{"compound": "a-HfO₂/a-InGa₃Zn₂O₈ stack", "system": "model's 2 Hf atoms bonded to five O in the amorphous HfO2 in a stack", "method": "PBEsol on HSE06 geometries", "remark": "atoms' shifts narrowly missed their lab check; one small model of the interface; the frozen core made Hf's shifts 21% too large in test molecules", "mean initial-state Hf 4f binding energy shift relative to the average in the amorphous HfO₂ interior [eV]": -0.12, "lower end of the range of initial-state Hf 4f binding energy shifts from the average line inside the amorphous HfO₂ [eV]": -0.16, "highest initial-state Hf 4f CLS from the average line in the interior of the amorphous HfO₂ [eV]": -0.08}
{"compound": "Σ3 (110) twist grain boundary in CsCl-type RuAl", "method": "RPBE", "remark": "not checked against measurements", "σGB (grain boundary energy) [J m-2]": 0.610}
{"compound": "γ''-NbNi₃", "system": "r2SCAN structure", "method": "HSE06 + Boltzmann transport with a constant mean free path", "remark": "the same calculation in r2SCAN missed its lab check", "ordinary low-field Hall coefficient RH for B ∥ a at 295 K (negative for electrons) [×10⁻¹⁰ m³/C]": 1.16, "ordinary Hall resistivity per unit field ρH/B at 295 K for weak B along c (negative for electron-like conduction) [×10⁻¹⁰ m³/C]": 0.589, "ordinary RH at 295 K (low-field limit, directional average, negative if electron-like) [×10⁻¹⁰ m³/C]": 0.970}
{"compound": "amorphous In-Zn oxide (In:Zn = 2:1)", "system": "O atom (of those within 4 Å) whose 1s level changes most at an O vacancy holding one H (charge +1)", "method": "DFT-r2SCAN", "remark": "such values missed their lab check; a learned potential made the glass; some sites include a lasting rearrangement of the glass", "¹⁷O NMR quadrupolar coupling magnitude abs(C_Q), averaged over 6 sites [MHz]": 3.17, "¹⁷O NMR quadrupolar coupling magnitude abs(C_Q), lowest of 6 sites [MHz]": 1.61, "upper end of the range of ¹⁷O C_Q magnitudes across 6 sites [MHz]": 5.46, "1σ spread in the magnitude of C_Q(¹⁷O) across 6 sites [MHz]": 1.51}
{"compound": "isolated neutral Cl–Bi atom pair", "system": "lowest electronic state found, the interaction energy over the bare nuclei's repulsion", "method": "scalar-relativistic r2SCAN", "remark": "not checked against measurements", "screening function at an interatomic distance of 0.3 Å": 0.122, "screening function at an interatomic distance of 0.35 Å": 0.0959, "screening function at an interatomic distance of 0.4 Å": 0.0763, "screening function at an interatomic distance of 0.45 Å": 0.0613, "screening function at an interatomic distance of 0.5 Å": 0.0498, "screening function at an interatomic distance of 0.6 Å": 0.0343}
{"compound": "diamond cubic Si", "space_group": "Fd-3m", "system": "vanadium (V, which isn't a vacancy) on Si's site, charge -1, spin 1, about Td symmetry, nucleus: V with 4 Si at 2.44 to 2.45 Å, part of the defect and with the most spin", "method": "DD-PBE0 on HSE06 geometries", "remark": "transition-metal guests' couplings missed their lab check; the orbital term is left out, and may be large", "⁵¹V isotropic HFCC [MHz]": -26.4, "⁵¹V anisotropic hyperfine coupling constant b (A∥ = A_iso + 2b) [MHz]": 0.00}
{"compound": "OH adsorbed on Rh(111) precovered with 7.0 Cl per nm²", "system": "1.01 nm² cell", "method": "r2SCAN+rVV10//rev-vdW-DF2", "remark": "the same calculation in rev-vdW-DF2 missed its lab check on clean surfaces; the slab's lower magnetic state isn't used", "ΔE_form (ref. H₂O(g) and H₂(g)) [eV]": 0.59, "change in adsorption energy relative to the clean surface (positive = weaker binding) [eV]": 0.77}
{"compound": "fluorinated α-Al₂O₃ (0001) surface with an F coverage of 10.2 nm⁻²", "system": "reaction Al* + 3 F* + Sn(acac)2(g) → Al vacancy + AlF2(acac)(g) + SnF(acac)(g) at a top Al atom (originally bonded to 3 F and 3 O), in a rebuilt form of the surface, 1.37 nm² cell", "method": "ωB97M-V//r2SCAN+rVV10", "remark": "r2SCAN+rVV10 missed its lab check on which materials etch; the starting site has a lower form; the surface has many rebuilt forms, and lower ones may exist", "overall reaction energy, normalized per atom removed [eV]": 3.22}